Computed values

Calculations on Ga$_{3}$Ag$_{2}$ (space group Fdd2, no. 43) with DFT (r2SCAN) yield a nearest neighbours (Ag–Ga) of 2.69 Å and a nearest neighbours (Ga–Ga) of 2.71 Å.
Calculations on Cu$_{3}$Ni (space group R-3m, no. 166) with DFT (r2SCAN) yield a bulk modulus of 179 GPa.
Calculations on AuPd$_{6}$Fe$_{2}$ (space group C2/m, no. 12) with DFT (r2SCAN) yield a nearest neighbours (Fe–Pd) of 2.68 Å and a nearest neighbours (Pd–Au) of 2.73 Å.
With r2SCAN+rVV10, we obtain for ZnBa$_{2}$SbN (space group P2$_{1}$/m, no. 11) a hole mass (along b) of 0.11 m_e, a hole mass (at 4° from c) of 0.84 m_e and a hole mass (at 4° from the normal to the bc plane) of 9.2 m_e.
With DFT (r2SCAN), we obtain for Sm$_{3}$SbO$_{7}$ (space group Cmcm, no. 63) a mean Bader charge (Sm) of 2.22 e, a mean Bader charge (Sb) of 3.06 e and a mean Bader charge (O) of -1.39 e.
Calculations on HgFr$_{2}$Se (space group Fm-3m, no. 225) with r2SCAN+rVV10 yield a nearest neighbours (Fr–Hg) of 3.74 Å and a nearest neighbours (Fr–Se) of 3.74 Å.
Calculations on Hg$_{3}$SeS$_{2}$ (space group Cmc2$_{1}$, no. 36) with r2SCAN+rVV10 yield a bulk modulus of 58 GPa.
Calculations on ZrMn3 (space group P1) with DFT (r2SCAN) yield an electrons per atom (filled shells, Zr 4d) of 3.3, a band centre from the Fermi level (filled shells, Zr 4d) of -1.82 eV, an electrons per atom (filled shells, Mn 3d) of 5.6 and a band centre from the Fermi level (filled shells, Mn 3d) of -2.93 eV.
With DFT (r2SCAN), we obtain for PdAgTe (space group P4/nmm, no. 129) an electrons per atom (filled shells, Ag 4d) of 9.8, a band centre from the Fermi level (filled shells, Ag 4d) of -4.45 eV, an electrons per atom (filled shells, Pd 4d) of 9.3, a band centre from the Fermi level (filled shells, Pd 4d) of -2.80 eV, an electrons per atom (filled shells, Te 5s) of 1.8 and a band centre from the Fermi level (filled shells, Te 5s) of -12.04 eV.
With DFT (r2SCAN), we obtain for W$_{2}$As$_{3}$ (space group C2/m, no. 12) a states at the Fermi level of 0.33 per eV per atom.
Calculations on YHf2NiCu2Al3 (space group Amm2) with DFT (r2SCAN) yield an electrons per atom (filled shells, Cu 3d) of 9.6, a band centre from the Fermi level (filled shells, Cu 3d) of -3.53 eV, an electrons per atom (filled shells, Al 3p) of 2.5 and a band centre from the Fermi level (filled shells, Al 3p) of -2.91 eV.
With DFT (r2SCAN), we obtain for Y2CuAu3Ge4 (space group P-4m2) a nearest neighbours (Au–Ge) of 2.47 Å, a nearest neighbours (Cu–Ge) of 2.54 Å and a nearest neighbours (Y–Ge) of 3.11 Å.